Crystal & System & Theory & Smallest distance between an silicon atom and any iridium atom [Å] & Bader charge of the Si solute [e] & Extra boundary-normal displacement of the grains compared with the clean boundary (positive = expansion) [Å] \\
\hline
Si-decorated Σ11 (113)[1$\bar{1}$0] STGB of FCC Ir & taking the place of iridium atoms, 1.17 solute atoms per square nanometre & r²SCAN & 2.44 & 1.15 & -0.02 \\